According to HSE06, CdSbAt (P21/m) has a calculated direct band gap of 0.73 eV, a calculated band gap with SOC of 0.47 eV and a calculated direct band gap with SOC of 0.47 eV. At the r2SCAN level, magnesium metastannate (Pnma, no. 62) shows a calculated direct band gap of 3.06 eV and a calculated band gap with SOC of 3.04 eV. As measured, MgSnO3 (phase not stated) has an optical gap of 3.38 eV (film, direct allowed, spray-deposited from 1:1 Mg:Sn solution, annealed at 500 C, Tauc plot). According to HSE06, LiInWF6 (C2/c) has a calculated direct band gap of 2.10 eV. At the HSE06 level, Ga₂CrSbO₈ (Cmmm, no. 65) shows a calculated direct band gap of 1.72 eV and a calculated band gap with SOC of 1.39 eV. At the HSE06 level, KCaMnBr₅ (C2/c, no. 15) shows a calculated direct band gap of 5.21 eV. At the HSE06 level, Na₇Al₂Sb₅ (P2₁/m, no. 11) shows a calculated direct band gap of 0.92 eV, a calculated band gap with SOC of 0.73 eV and a calculated direct band gap with SOC of 0.92 eV. At the r²SCAN+rVV10 level, C12H28N6NiO6 (P-1) shows a calculated direct band gap of 1.97 eV. According to HSE06, CmTeI (Pmmn, no. 59) has a calculated direct band gap of 2.28 eV and a calculated band gap with SOC of 2.00 eV. According to HSE06, magnesium nitrate (P-3m1, no. 164) has a calculated direct band gap of 3.89 eV and a calculated band gap with SOC of 3.89 eV. According to r2SCAN, AgCu₂F₅ (Cmcm, no. 63) has a calculated direct band gap of 0.76 eV. According to r²SCAN+rVV10, CuCdBr4 (P21/c) has a calculated direct band gap of 0.90 eV. According to HSE06, CuMg2IrO6 (P1) has a calculated direct band gap of 1.69 eV. According to HSE06, Na₂ZrI₆ (R-3, no. 148) has a calculated direct band gap of 2.67 eV, a calculated band gap with SOC of 2.32 eV and a calculated direct band gap with SOC of 2.35 eV. At the HSE06 level, C₇H₉Br₄NTi (Aea2, no. 41) shows a calculated direct band gap of 3.31 eV and a calculated band gap with SOC of 3.26 eV. At the HSE06 level, MnP₂O₈ (C2/c, no. 15) shows a calculated direct band gap of 3.37 eV. According to HSE06, AgMgCrF₆ (P-31c, no. 163) has a calculated direct band gap of 5.03 eV.